We ran r2SCAN on cubic Al (Fm$\bar{3}$m, No. 225) (in biaxial tension in (110), equal strains in the plane, free along its normal) and found that its ρv² of the softest acoustic branch as q → 0 (ε$_{biaxial}$ = 8%) is 15.4 GPa and its ρv² of the softest acoustic branch as q → 0 (ε$_{biaxial}$ = 12%) is 4.4 GPa.

When hexagonal Ru (P6$_{3}$/mmc, No. 194) (under a constant hydrostatic pressure of 4 GPa, in tension along [0001], other stresses relaxed, stress and strain counted from the hydrostatic state) is calculated with r2SCAN (remark: past the first instability in r2SCAN), the minimum eigenvalue of the acoustic tensor at 10% tensile strain is 101.3 GPa and the minimum eigenvalue of the acoustic tensor at 15% tensile strain is 36.8 GPa.

We ran r2SCAN on cubic Ir (Fm$\bar{3}$m, No. 225) (in shear on (111) along [-1-12], other stresses relaxed) and found that its minimum acoustic wave modulus ρv_min² (10.5% shear strain) is 144.0 GPa and its minimum acoustic wave modulus ρv_min² (14% shear strain) is 109.7 GPa.

We ran r2SCAN on cubic W (Im$\bar{3}$m, No. 229) (under a constant hydrostatic tension of 2 GPa, in shear on (112) along [-1-11], other stresses relaxed, stress and strain counted from the hydrostatic state) and found that its minimum acoustic wave modulus ρv_min² (17.5% shear strain) is 4.8 GPa.

We ran r2SCAN on cubic AlRu (Pm$\bar{3}$m, No. 221) (in biaxial tension in (111), equal strains in the plane, free along its normal) (remark: run without spin, though a magnetic state lies lower at the highest stress; past the first instability in r2SCAN) and found that its ρv² of the softest acoustic branch as q → 0 (ε$_{biaxial}$ = 10%) is 37.6 GPa and its ρv² of the softest acoustic branch as q → 0 (ε$_{biaxial}$ = 16%) is 0.8 GPa.

When TiSi2 (Fddd) (C54 structure, axes b < a < c, in tension along [110], other stresses relaxed) is calculated with r2SCAN, the minimum eigenvalue of the acoustic tensor at 12.5% tensile strain is 50.9 GPa.

We ran r2SCAN on cubic AlNi (Pm$\bar{3}$m, No. 221) (in shear on (123) along [-1-11], other stresses relaxed) and found that its minimum acoustic wave modulus ρv_min² (35% shear strain) is 16.1 GPa.

We ran r2SCAN on cubic MgO (Fm$\bar{3}$m, No. 225) (in tension along [100], other stresses relaxed) (remark: past the first instability in r2SCAN) and found that its minimum eigenvalue of the acoustic tensor at 12.5% tensile strain is 30.6 GPa and its minimum eigenvalue of the acoustic tensor at 15% tensile strain is 16.7 GPa.

We ran r2SCAN on cubic InP (F$\bar{4}$3m, No. 216) (under a constant hydrostatic pressure of 4 GPa, in shear on (111) along [11-2], other stresses relaxed, stress and strain counted from the hydrostatic state) and found that its minimum acoustic wave modulus ρv_min² (28% shear strain) is 5.3 GPa.

We ran r2SCAN on CoSi2 (Fm-3m) (fluorite-type structure, in uniaxial strain normal to (110), lateral lattice held) and found that its minimum eigenvalue of the acoustic tensor at 12% tensile strain is 16.8 GPa.

We ran r2SCAN+rVV10 on hexagonal C (P6$_{3}$/mmc, No. 194) (graphitic structure, in shear on (0001) along [1-100], other stresses relaxed) and found that its minimum acoustic wave modulus ρv_min² (6.1% shear strain) is 1.9 GPa.

We ran r2SCAN on hexagonal NTa (P$\bar{6}$m2, No. 187) (WC-type structure, in uniaxial strain normal to (11-20), lateral lattice held) and found that its minimum eigenvalue of the acoustic tensor at 21% tensile strain is 32.6 GPa.

We ran r2SCAN on hexagonal GaN (P6$_{3}$mc, No. 186) (wurtzite structure, under a constant hydrostatic pressure of 4 GPa, in tension along [2-1-10], other stresses relaxed, stress and strain counted from the hydrostatic state) and found that its minimum eigenvalue of the acoustic tensor at 20% tensile strain is 27.3 GPa.

When Ga2O3 (C2/m) (β-gallia-type structure, axes b < c < a, β = 104°, in tension along [001], other stresses relaxed) is calculated with r2SCAN, the minimum eigenvalue of the acoustic tensor at 7.5% tensile strain is 18.4 GPa.

When cubic Si (Fd$\bar{3}$m, No. 227) (in compression along [110], other stresses relaxed) is calculated with r2SCAN, the effective elastic modulus of the slowest sound wave at a compressive strain of 14% is 5.7 GPa.

We ran r2SCAN on WSi2 (I4/mmm) (C11b structure, under a constant hydrostatic tension of 2 GPa, in tension along [001], other stresses relaxed, stress and strain counted from the hydrostatic state) (remark: past the first instability in r2SCAN) and found that its minimum eigenvalue of the acoustic tensor at 10% tensile strain is 93.5 GPa and its minimum eigenvalue of the acoustic tensor at 12.5% tensile strain is 56.4 GPa.